TaSbO5 (I4mm) by SevenNet-l3i5+D3(BJ) (machine-learned potential) → volume 18.7 Å³ per atom